Relaxed structures from a DFT study of the Σ59 (553)[1-10] symmetric tilt grain boundary in rock-salt TiN

They can include metastable forms and reference structures, such as a clean host or a free molecule. Learned potentials proposed many of the starting structures, and made any amorphous part.

One form of the boundary (88 N and 88 Ti atoms), relaxed in r2SCAN:
176
Lattice="5.9852 0 0 1.4963 11.4933 0 0 0 25.282" pbc="T T T"
Ti 1.501 8.856 0.083
Ti 4.484 8.88 0.071
N 2.995 4.399 0.456
N 5.983 4.397 0.452
Ti 2.993 11.411 0.713
Ti 5.984 11.402 0.708
N 1.495 6.909 0.92
N 4.49 6.913 0.919
Ti 2.989 2.469 1.311
Ti 5.992 2.452 1.321
N 2.992 9.462 1.462
N 5.987 9.456 1.467
Ti 4.49 4.939 1.824
Ti 1.498 4.957 1.8
N 3.013 0.519 2.096
N 5.964 0.52 2.097
Ti 2.993 7.511 2.26
Ti 5.985 7.518 2.256
N 1.496 3.044 2.72
N 4.489 3.04 2.727
Ti 1.501 10.085 2.86
Ti 4.486 10.064 2.871
N 2.991 5.532 3.183
N 5.986 5.532 3.183
Ti 1.498 1.017 3.448
Ti 4.489 1.102 3.572
N 1.495 8.066 3.589
N 4.49 8.076 3.586
Ti 3.03 3.606 4.19
Ti 5.944 3.606 4.197
N 2.992 10.621 4.303
N 5.987 10.625 4.302
Ti 4.487 6.177 4.526
Ti 1.496 6.087 4.55
Ti 2.988 8.67 4.797
Ti 5.99 8.673 4.805
N 2.936 1.642 4.875
N 6.043 1.643 4.876
N 4.488 4.323 5.514
N 1.496 4.224 5.612
Ti 1.473 11.251 5.72
Ti 4.513 11.254 5.718
N 2.986 6.832 5.764
N 5.991 6.833 5.765
Ti 1.497 2.159 6.103
N 1.497 0.363 7.009
Ti 2.984 5.046 7.017
Ti 5.992 5.052 7.019
Ti 1.499 7.596 7.006
Ti 4.486 7.597 7.008
N 4.489 0.408 7.056
N 1.492 9.463 7.678
N 4.492 9.463 7.668
Ti 4.486 2.261 7.946
N 2.997 6.937 8.256
N 5.979 6.937 8.255
N 4.488 4.333 8.442
Ti 1.515 11.329 8.426
Ti 4.471 11.322 8.424
N 1.495 4.455 8.545
Ti 2.996 8.918 9.003
Ti 5.981 8.908 9.012
N 3.053 1.819 9.183
N 5.925 1.819 9.181
Ti 4.488 6.247 9.464
Ti 1.495 6.351 9.505
N 2.993 10.814 9.826
N 5.985 10.809 9.826
Ti 2.95 3.772 9.855
Ti 6.024 3.765 9.857
N 1.497 8.275 10.392
N 4.488 8.259 10.387
Ti 1.496 1.311 10.502
Ti 4.489 1.229 10.646
N 2.993 5.72 10.839
N 5.983 5.72 10.839
Ti 1.497 10.203 11.179
Ti 4.49 10.232 11.193
N 1.496 3.222 11.328
N 4.49 3.223 11.323
Ti 3 7.692 11.755
Ti 5.978 7.696 11.757
N 2.974 0.678 11.962
N 6.001 0.677 11.963
Ti 1.496 5.146 12.188
Ti 4.488 5.156 12.208
N 2.993 9.625 12.57
N 5.984 9.634 12.57
Ti 2.998 2.614 12.712
Ti 5.981 2.637 12.724
N 1.498 7.096 13.093
N 4.486 7.095 13.097
Ti 1.497 0.091 13.349
Ti 4.489 0.082 13.354
N 2.991 4.58 13.56
N 5.987 4.584 13.561
Ti 1.489 9.041 13.962
Ti 4.492 9.024 13.952
N 1.494 2.037 14.108
N 4.49 2.031 14.103
Ti 5.984 6.536 14.441
Ti 2.992 6.554 14.465
N 1.518 10.973 14.738
N 4.469 10.974 14.737
Ti 1.496 3.976 14.897
Ti 4.488 3.982 14.901
N 5.985 8.449 15.361
N 2.992 8.453 15.368
Ti 2.995 1.429 15.512
Ti 5.981 1.409 15.501
N 1.495 5.961 15.824
N 4.49 5.961 15.824
Ti 5.983 10.476 16.089
N 2.991 3.418 16.227
N 5.987 3.427 16.23
Ti 2.993 10.392 16.213
Ti 1.537 7.887 16.838
Ti 4.451 7.887 16.831
N 1.495 0.868 16.943
N 4.49 0.872 16.944
Ti 2.994 5.316 17.167
Ti 5.986 5.406 17.191
Ti 1.492 2.82 17.446
Ti 4.494 2.823 17.438
N 1.439 9.851 17.517
N 4.545 9.851 17.516
N 2.993 7.171 18.155
N 5.986 7.27 18.253
Ti 2.969 0.24 18.359
Ti 6.009 0.243 18.361
N 1.491 4.66 18.406
N 4.495 4.661 18.405
Ti 5.984 9.334 18.744
Ti 2.996 3.896 19.649
Ti 5.983 3.897 19.647
Ti 1.489 6.441 19.66
Ti 4.498 6.448 19.658
N 2.992 11.085 19.697
N 5.985 11.13 19.65
N 2.99 2.03 20.309
N 5.989 2.031 20.319
Ti 2.996 9.232 20.587
N 1.502 4.556 20.896
N 4.484 4.556 20.897
Ti 3.011 0.172 21.065
Ti 5.966 0.164 21.067
N 2.994 7.16 21.083
N 5.986 7.038 21.186
Ti 4.486 2.575 21.644
Ti 1.5 2.586 21.653
N 1.556 9.674 21.822
N 4.429 9.674 21.824
Ti 5.987 5.143 22.146
Ti 2.993 5.247 22.105
N 1.496 0.685 22.467
N 4.488 0.679 22.467
Ti 1.458 7.728 22.498
Ti 4.531 7.722 22.496
N 2.994 3.234 23.028
N 5.984 3.218 23.033
Ti 5.985 10.182 23.143
Ti 2.992 10.264 23.287
N 1.498 5.774 23.48
N 4.488 5.773 23.48
Ti 2.992 1.261 23.834
Ti 5.985 1.291 23.82
N 2.992 8.27 23.964
N 5.986 8.271 23.969
Ti 1.503 3.797 24.398
Ti 4.482 3.801 24.396
N 1.48 10.816 24.604
N 4.508 10.816 24.603
Ti 2.993 6.338 24.849
Ti 5.986 6.347 24.829
N 1.497 1.86 25.211
N 4.488 1.868 25.211

One form of the boundary (88 N and 88 Ti atoms), relaxed in r2SCAN:
176
Lattice="5.9852 0 0 -1.4963 11.4933 0 0 0 25.0668" pbc="T T T"
N 2.245 1.844 0.106
N 5.237 1.846 0.106
Ti -0.746 8.887 0.467
Ti 2.244 8.862 0.471
N 0.751 4.41 0.683
N 3.738 4.401 0.683
Ti 0.742 11.362 0.967
Ti 3.747 11.363 0.967
N -0.749 6.911 1.236
N 2.245 6.912 1.234
Ti 0.749 2.485 1.416
Ti 3.74 2.456 1.439
N 0.759 9.462 1.868
N 3.731 9.462 1.866
Ti 2.248 4.94 2.124
Ti 5.233 4.922 2.106
N 3.741 0.443 2.277
N 0.748 0.463 2.263
Ti 0.702 7.509 2.547
Ti 3.786 7.508 2.549
N 2.243 3.08 2.869
N 5.239 3.076 2.873
Ti -0.748 9.922 3.327
Ti 2.244 10.128 3.291
N 0.758 5.562 3.444
N 3.73 5.56 3.446
Ti 2.227 1.199 3.47
Ti 5.255 1.199 3.47
N -0.747 8.074 3.952
N 0.748 1.693 4.75
N 3.741 1.693 4.744
Ti 0.748 3.709 4.745
Ti 3.74 3.709 4.749
Ti -0.749 6.23 4.71
N 0.749 10.667 4.747
N 3.741 10.667 4.746
Ti 2.244 6.23 4.784
N 2.246 8.074 5.542
Ti 2.262 1.199 6.024
Ti 5.22 1.199 6.024
N 0.738 5.56 6.048
N 3.751 5.562 6.05
Ti 2.245 9.922 6.167
Ti -0.748 10.128 6.203
N 2.247 3.076 6.62
N 5.236 3.08 6.624
Ti 0.794 7.508 6.945
Ti 3.694 7.509 6.947
N 0.748 0.443 7.217
N 3.741 0.463 7.231
Ti 2.241 4.922 7.388
Ti 5.24 4.94 7.37
N 0.739 9.462 7.628
N 3.751 9.462 7.626
Ti 0.748 2.456 8.055
Ti 3.741 2.485 8.078
N -0.747 6.912 8.26
N 2.244 6.911 8.257
Ti 0.754 11.363 8.527
Ti 3.734 11.362 8.527
N 0.745 4.401 8.811
N 3.743 4.41 8.811
Ti -0.749 8.862 9.022
Ti 2.247 8.887 9.026
N 2.244 1.846 9.387
N 5.238 1.844 9.388
Ti 0.744 6.349 9.632
Ti 3.745 6.331 9.626
N -0.748 10.804 9.914
N 2.244 10.813 9.927
Ti 2.244 3.799 10.179
Ti 5.238 3.797 10.187
N 0.747 8.283 10.439
N 3.742 8.282 10.443
Ti 0.751 1.301 10.74
Ti 3.737 1.289 10.742
N -0.747 5.749 11.01
N 2.243 5.744 11.018
Ti 0.745 10.193 11.287
Ti 3.744 10.205 11.286
N 0.749 3.211 11.588
N 3.74 3.211 11.584
Ti -0.748 7.694 11.848
Ti 2.244 7.696 11.84
N 2.244 0.69 12.113
N 5.237 0.68 12.1
Ti 0.752 5.145 12.395
Ti 3.737 5.162 12.401
N -0.748 9.647 12.64
N 2.244 9.649 12.639
Ti 2.245 2.631 13.005
Ti 5.235 2.606 13.001
N 0.751 7.092 13.216
N 3.738 7.084 13.217
Ti 0.742 0.13 13.5
Ti 3.747 0.131 13.5
N 2.244 4.581 13.767
N 5.238 4.582 13.77
Ti 3.74 9.009 13.95
Ti 0.748 9.037 13.972
N 0.758 2.031 14.399
N 3.73 2.031 14.401
Ti -0.744 6.571 14.64
Ti 2.241 6.553 14.657
N 3.74 11.03 14.796
N 0.748 11.051 14.81
Ti 0.703 3.985 15.082
Ti 3.787 3.985 15.081
N -0.751 8.417 15.407
N 2.246 8.413 15.403
Ti 2.245 1.365 15.824
Ti 5.237 1.571 15.86
N 0.759 5.933 15.979
N 3.731 5.931 15.977
Ti -0.766 10.294 16.003
Ti 2.262 10.294 16.003
N 5.236 3.419 16.485
Ti 5.238 5.263 17.243
N 0.748 0.826 17.28
N 3.74 0.826 17.281
Ti 2.245 5.263 17.318
Ti 0.749 7.784 17.282
Ti 3.741 7.784 17.278
N 0.748 9.8 17.277
N 3.741 9.8 17.283
N 2.243 3.419 18.075
N 0.738 5.931 18.583
N 3.751 5.933 18.581
Ti -0.731 10.294 18.557
Ti 2.227 10.294 18.558
Ti 5.237 1.365 18.736
Ti 2.244 1.571 18.7
N -0.747 8.413 19.158
N 2.242 8.417 19.154
Ti 0.794 3.985 19.48
Ti 3.695 3.985 19.478
N 0.748 11.03 19.764
N 3.741 11.051 19.75
Ti -0.751 6.553 19.903
Ti 2.248 6.571 19.921
N 0.738 2.031 20.16
N 3.75 2.031 20.161
Ti 0.748 9.009 20.611
Ti 3.741 9.037 20.588
N 2.245 4.582 20.791
N 5.236 4.581 20.793
Ti 0.754 0.131 21.06
Ti 3.735 0.13 21.06
N 0.745 7.084 21.344
N 3.743 7.092 21.344
Ti 2.242 2.606 21.56
Ti 5.238 2.631 21.556
N -0.749 9.649 21.921
N 2.245 9.647 21.921
Ti 3.744 5.145 22.166
Ti 0.744 5.162 22.16
N 5.237 0.69 22.448
N 2.245 0.68 22.46
Ti -0.749 7.696 22.721
Ti 2.245 7.694 22.713
N 0.747 3.211 22.976
N 3.741 3.211 22.973
Ti 0.751 10.205 23.275
Ti 3.738 10.193 23.273
N 5.236 5.744 23.543
N 2.246 5.749 23.551
Ti 0.745 1.289 23.819
Ti 3.744 1.301 23.821
N 0.749 8.282 24.117
N 3.74 8.283 24.121
Ti 2.245 3.797 24.373
Ti 5.237 3.799 24.381
N -0.749 10.813 24.634
N 2.245 10.804 24.646
Ti 0.752 6.331 24.934
Ti 3.737 6.349 24.928

One form of the boundary (46 N and 46 Ti atoms), relaxed in r2SCAN:
92
Lattice="2.9926 0 0 -1.4963 11.4933 0 0 0 26.3701" pbc="T T T"
N 0.748 10.804 0.186
Ti -0.748 6.305 0.454
N 0.748 1.87 0.77
Ti 0.748 8.841 0.977
N 2.244 4.386 1.344
Ti -0.748 11.388 1.55
N 0.748 6.886 1.834
Ti 2.244 2.456 2.162
N -0.748 9.422 2.329
Ti 0.748 4.974 2.764
N 2.244 0.497 2.914
Ti -0.748 7.431 3.215
N 0.748 3.034 3.586
Ti 0.748 10.074 3.695
N 2.244 5.552 4.209
Ti 0.748 0.977 4.317
N 0.748 8.079 4.44
Ti 2.244 3.541 4.88
N -0.748 10.609 5.064
N 2.244 1.638 5.674
Ti 0.748 6.228 5.698
Ti -0.748 8.761 5.675
N 0.748 8.141 6.945
Ti 0.748 1.306 7.067
N 2.244 5.599 7.154
Ti 0.748 10.044 7.827
N 0.748 2.998 7.944
Ti -0.748 7.504 8.182
N 2.244 0.519 8.373
Ti 0.748 4.882 8.442
N -0.748 9.456 9.064
Ti 2.244 2.437 9.251
N 0.748 6.885 9.515
Ti -0.748 11.45 9.798
N 2.244 4.407 9.987
Ti 0.748 8.879 10.411
N 0.748 1.873 10.643
Ti -0.748 6.307 10.869
N 0.748 10.826 11.207
Ti 0.748 3.815 11.415
N -0.748 8.265 11.757
Ti 2.244 1.273 12.01
N 0.748 5.747 12.257
Ti -0.748 10.231 12.578
N 2.244 3.24 12.794
Ti 0.748 7.673 13.121
N 0.748 0.69 13.371
Ti 2.244 5.188 13.639
N 0.748 9.623 13.955
Ti 0.748 2.653 14.162
N -0.748 7.107 14.529
Ti 2.244 0.105 14.735
N 0.748 4.608 15.019
Ti -0.748 9.037 15.347
N 2.244 2.071 15.515
Ti 0.748 6.519 15.949
N -0.748 10.996 16.099
Ti 2.244 4.062 16.4
N 0.748 8.459 16.771
Ti 0.748 1.419 16.88
N -0.748 5.941 17.394
Ti 0.748 10.516 17.502
N 0.748 3.415 17.625
Ti -0.748 7.952 18.065
N 2.244 0.884 18.249
Ti 2.244 2.732 18.86
Ti 0.748 5.265 18.883
N -0.748 9.856 18.859
N 0.748 3.352 20.13
N -0.748 5.894 20.339
Ti 0.748 10.188 20.252
Ti 0.748 1.449 21.012
N 0.748 8.495 21.129
Ti 2.244 3.989 21.367
Ti 0.748 6.611 21.627
N -0.748 10.974 21.559
N 2.244 2.037 22.249
Ti -0.748 9.056 22.436
N 0.748 4.608 22.7
Ti 2.244 0.043 22.983
N -0.748 7.086 23.172
Ti 0.748 2.614 23.596
N 0.748 9.62 23.828
Ti 2.244 5.186 24.054
N 0.748 0.667 24.392
Ti 0.748 7.678 24.6
N 2.244 3.228 24.942
Ti -0.748 10.22 25.195
N 0.748 5.746 25.442
Ti 2.244 1.263 25.763
N -0.748 8.253 25.979
Ti 0.748 3.82 26.306

One form of the boundary (44 N and 44 Ti atoms), relaxed in r2SCAN:
88
Lattice="2.9926 0 0 -1.4963 11.4933 0 0 0 25.0699" pbc="T T T"
Ti 1.496 9.592 0.206
N 0 5.106 0.434
Ti 1.496 0.652 0.747
N 1.496 7.643 0.968
Ti 0 3.163 1.323
N 0 10.211 1.571
Ti 1.496 5.696 1.809
N 0 1.221 2.128
Ti 0 8.265 2.297
N 1.496 3.766 2.71
Ti 1.496 10.722 3.002
N 0 6.245 3.121
Ti 1.496 1.84 3.547
N 1.496 8.859 3.741
Ti 0 4.244 4.168
Ti 1.496 6.978 4.318
N 0 11.337 4.332
N 0 2.398 4.84
Ti 0 0.527 5.63
N 1.496 4.93 5.625
N 0 7.448 5.607
Ti 0 9.475 5.639
Ti 1.496 6.901 6.865
N 0 11.313 6.932
Ti 0 4.283 7.022
N 1.496 8.796 7.488
Ti 1.496 1.692 7.927
N 0 6.139 8.071
Ti 1.496 10.655 8.254
N 1.496 3.646 8.475
Ti 0 8.184 8.925
N 0 1.107 9.171
Ti 1.496 5.529 9.364
N 0 10.094 9.692
Ti 0 3.086 9.905
N 1.496 7.542 10.24
Ti 1.496 0.528 10.532
N 0 5.017 10.78
Ti 1.496 9.492 11.083
N 1.496 2.485 11.329
Ti 0 6.998 11.602
N 1.496 11.445 11.911
Ti 1.496 4.413 12.148
N 0 8.909 12.464
Ti 0 1.902 12.741
N 1.496 6.387 12.969
Ti 0 10.841 13.282
N 0 3.85 13.503
Ti 1.496 8.33 13.858
N 1.496 1.282 14.106
Ti 0 5.797 14.344
N 1.496 10.272 14.663
Ti 1.496 3.228 14.832
N 0 7.727 15.245
Ti 0 0.771 15.537
N 1.496 5.248 15.656
Ti 0 9.654 16.082
N 0 2.634 16.276
Ti 1.496 7.249 16.703
N 1.496 0.157 16.867
Ti 0 4.515 16.853
N 1.496 9.096 17.375
N 1.496 4.045 18.142
Ti 1.496 2.018 18.174
N 0 6.564 18.16
Ti 1.496 10.966 18.165
Ti 0 4.593 19.4
N 1.496 0.181 19.467
Ti 1.496 7.21 19.557
N 0 2.697 20.023
Ti 0 9.802 20.462
N 1.496 5.355 20.605
Ti 0 0.839 20.789
N 0 7.848 21.01
Ti 1.496 3.31 21.46
N 1.496 10.386 21.706
Ti 0 5.964 21.899
N 1.496 1.4 22.227
Ti 1.496 8.408 22.44
N 0 3.952 22.774
Ti 0 10.966 23.067
N 1.496 6.476 23.315
Ti 0 2.001 23.618
N 0 9.008 23.863
Ti 1.496 4.495 24.137
N 0 0.049 24.446
Ti 0 7.081 24.683
N 1.496 2.584 24.999

One form of the boundary (44 N and 44 Ti atoms), relaxed in r2SCAN:
88
Lattice="2.9926 0 0 -1.4963 11.4933 0 0 0 25.283" pbc="T T T"
N 0.748 3.955 0.051
Ti 0.748 10.961 0.474
N -0.748 6.483 0.645
Ti 0.748 2.025 0.89
N 0.748 9.036 1.344
Ti 2.244 4.556 1.434
N 0.748 0.046 1.823
Ti 0.748 7.09 2.057
N 2.244 2.612 2.25
N 0.748 5.147 2.802
Ti -0.748 9.494 2.885
Ti 2.244 0.664 3.15
N -0.748 7.6 3.358
Ti 0.748 3.251 3.632
N 0.748 10.231 4.146
Ti 2.244 5.726 4.181
N 0.748 1.285 4.39
N 2.244 3.803 4.943
N 0.748 6.079 5.607
Ti -0.748 10.79 5.612
Ti 2.244 1.924 5.65
Ti 0.748 7.894 6.426
Ti 2.244 5.249 6.835
N 0.748 1.043 6.867
N 0.748 9.953 7.052
N -0.748 7.338 7.685
Ti 0.748 2.834 7.883
Ti 2.244 0.31 8.092
N 0.748 4.799 8.328
Ti -0.748 9.338 8.523
N 2.244 2.236 9.085
Ti 0.748 6.745 9.07
N -0.748 11.222 9.471
Ti 2.244 4.257 9.776
N 0.748 8.718 9.913
Ti 0.748 1.677 10.414
N -0.748 6.202 10.508
Ti 0.748 10.628 10.853
N 0.748 3.636 11.174
Ti -0.748 8.137 11.309
N 2.244 1.089 11.751
Ti 0.748 5.584 11.908
N -0.748 10.072 12.2
Ti 2.244 3.062 12.564
N 0.748 7.538 12.693
Ti 0.748 0.532 13.116
N 2.244 5.01 13.287
Ti 0.748 9.468 13.531
N 0.748 2.457 13.986
Ti -0.748 6.938 14.076
N 0.748 11.447 14.465
Ti 0.748 4.403 14.698
N -0.748 8.881 14.892
N 0.748 6.346 15.444
Ti 2.244 2 15.526
Ti -0.748 10.829 15.792
N 2.244 3.894 15.999
Ti 0.748 8.242 16.274
N 0.748 1.262 16.787
Ti -0.748 5.768 16.823
N 0.748 10.208 17.032
N -0.748 7.69 17.585
N 0.748 5.414 18.249
Ti 2.244 0.703 18.253
Ti -0.748 9.569 18.292
Ti 0.748 3.599 19.067
Ti -0.748 6.244 19.476
N 0.748 10.45 19.508
N 0.748 1.54 19.694
N 2.244 4.155 20.327
Ti 0.748 8.66 20.525
Ti -0.748 11.184 20.733
N 0.748 6.694 20.969
Ti 2.244 2.155 21.164
Ti 0.748 4.749 21.711
N -0.748 9.257 21.726
N 2.244 0.271 22.113
Ti -0.748 7.236 22.418
N 0.748 2.776 22.554
N 2.244 5.291 23.15
Ti 0.748 9.816 23.055
Ti 0.748 0.865 23.495
N 0.748 7.857 23.816
Ti 2.244 3.357 23.951
N -0.748 10.404 24.393
Ti 0.748 5.91 24.549
N 2.244 1.421 24.842
Ti -0.748 8.431 25.206

The cleaved cell (88 N and 88 Ti atoms, net moment 0.2 μB), relaxed in r2SCAN:
176
Lattice="5.9852 0 0 1.4963 11.4933 0 0 0 38.282" pbc="T T F"
Ti 1.543 7.695 6.572
Ti 4.442 7.691 6.571
N 4.497 0.556 6.873
Ti 6.021 4.909 7.179
N 1.504 9.413 7.301
N 4.484 9.411 7.298
Ti 4.522 2.266 7.671
N 5.982 6.889 7.651
N 2.994 7 7.718
Ti 4.619 11.288 8.028
Ti 7.36 11.281 8.037
N 4.542 4.335 8.252
N 1.419 4.43 8.336
Ti 5.983 8.796 8.6
Ti 2.994 8.935 8.661
N 3.042 1.815 8.852
N 5.941 1.791 8.866
Ti 4.469 6.308 9.065
Ti 1.516 6.368 9.076
N 2.997 10.828 9.376
N 5.985 10.782 9.406
Ti 2.954 3.816 9.536
Ti 6.008 3.723 9.723
N 1.503 8.259 10
N 4.479 8.252 9.993
Ti 1.508 1.245 10.127
Ti 4.486 1.243 10.329
N 2.988 5.729 10.472
N 5.973 5.739 10.489
Ti 1.501 10.198 10.787
Ti 4.481 10.217 10.788
N 1.509 3.191 11.015
N 4.473 3.211 11.016
Ti 2.995 7.658 11.367
Ti 5.98 7.689 11.379
N 2.972 0.653 11.604
N 6.008 0.656 11.603
Ti 1.492 5.167 11.84
Ti 4.482 5.144 11.86
N 2.993 9.619 12.18
N 5.983 9.619 12.196
Ti 2.984 2.615 12.34
Ti 5.98 2.609 12.394
N 1.496 7.1 12.722
N 4.485 7.093 12.722
Ti 1.495 0.084 12.993
Ti 4.491 0.055 12.977
N 2.988 4.58 13.209
N 5.986 4.578 13.204
Ti 1.492 9.025 13.591
Ti 4.489 9.023 13.587
N 1.497 2.023 13.767
N 4.485 2.014 13.762
Ti 5.98 6.539 14.076
Ti 2.988 6.551 14.091
N 1.516 10.964 14.37
N 4.469 10.968 14.37
Ti 1.494 3.967 14.54
Ti 4.488 3.989 14.553
N 5.984 8.449 14.989
N 2.993 8.451 14.996
Ti 2.996 1.413 15.16
Ti 5.983 1.394 15.162
N 1.494 5.957 15.46
N 4.488 5.96 15.462
Ti 5.984 10.466 15.714
Ti 2.993 10.385 15.844
N 2.99 3.406 15.875
N 5.985 3.417 15.878
Ti 1.535 7.884 16.466
Ti 4.451 7.881 16.464
N 1.496 0.859 16.584
N 4.487 0.865 16.588
Ti 2.993 5.319 16.809
Ti 5.987 5.402 16.833
Ti 1.491 2.816 17.097
Ti 4.494 2.82 17.085
N 4.547 9.843 17.15
N 1.436 9.845 17.152
N 2.992 7.171 17.79
N 5.986 7.269 17.883
Ti 2.967 0.233 17.989
Ti 6.009 0.234 17.99
N 1.492 4.665 18.043
N 4.493 4.666 18.041
Ti 5.982 9.33 18.386
Ti 2.995 3.917 19.29
Ti 5.982 3.918 19.286
Ti 1.484 6.462 19.292
Ti 4.5 6.466 19.295
N 2.991 11.083 19.334
N 5.984 11.124 19.284
N 2.988 2.04 19.921
N 5.988 2.042 19.934
Ti 2.994 9.244 20.23
N 1.5 4.582 20.532
N 4.483 4.583 20.533
Ti 3.009 0.19 20.697
Ti 5.965 0.18 20.695
N 2.994 7.177 20.726
N 5.985 7.058 20.826
Ti 1.498 2.605 21.281
Ti 4.486 2.592 21.269
N 1.557 9.686 21.465
N 4.427 9.686 21.465
Ti 2.991 5.264 21.744
Ti 5.983 5.168 21.78
N 1.494 0.695 22.091
N 4.489 0.688 22.09
Ti 1.458 7.74 22.15
Ti 4.527 7.737 22.149
N 2.992 3.247 22.648
N 5.984 3.233 22.655
Ti 5.985 10.19 22.793
Ti 2.991 10.266 22.934
N 1.493 5.798 23.122
N 4.489 5.798 23.123
Ti 2.991 1.27 23.446
Ti 5.982 1.301 23.437
N 2.989 8.294 23.618
N 5.984 8.294 23.623
Ti 1.506 3.823 24.01
Ti 4.481 3.819 24.012
N 1.478 10.826 24.238
N 4.509 10.824 24.237
Ti 2.992 6.383 24.486
Ti 5.986 6.39 24.484
N 1.49 1.873 24.815
N 4.489 1.878 24.814
Ti 1.503 8.876 25.027
Ti 4.476 8.89 25.014
N 5.978 4.428 25.345
N 2.991 4.427 25.352
Ti 2.995 11.413 25.616
Ti 5.982 11.417 25.613
N 1.487 6.942 25.871
N 4.494 6.948 25.871
Ti 2.991 2.463 26.164
Ti 5.977 2.48 26.219
N 2.992 9.467 26.426
N 5.987 9.469 26.428
Ti 1.484 4.987 26.689
Ti 4.476 4.988 26.714
N 3.017 0.51 26.992
N 5.964 0.508 26.993
Ti 2.984 7.508 27.217
Ti 5.98 7.534 27.273
N 4.504 3.045 27.561
N 1.486 3.057 27.553
Ti 1.493 10.08 27.847
Ti 4.494 10.068 27.84
N 2.975 5.584 28.063
N 5.979 5.572 28.088
Ti 1.497 1.085 28.273
Ti 4.5 1.106 28.451
N 1.496 8.127 28.629
N 4.483 8.13 28.636
Ti 3.017 3.618 28.847
Ti 5.945 3.692 29.053
N 2.994 10.63 29.214
N 5.991 10.675 29.217
Ti 1.436 6.159 29.534
Ti 4.579 6.221 29.534
N 2.958 1.633 29.722
N 6.034 1.656 29.741
Ti 2.988 8.541 29.93
Ti 5.997 8.659 29.984
N 1.543 4.199 30.34
N 4.41 4.285 30.251
Ti 4.391 11.231 30.517
Ti 1.609 11.258 30.524
N 5.989 6.896 30.638
N 2.993 6.705 30.759
Ti 1.545 2.16 30.925
Ti 3.025 4.879 31.365
N 1.512 0.407 31.711
